Simulation summary

O at a vacancy of Ir near Ir on Al's site in IrAl (Pm-3m) was studied in PBEsol (remark: not checked against measurements; may not be converged with the cell's size), where its formation energy relative to that of interstitial O next to a vacancy of Al equals -0.74 eV.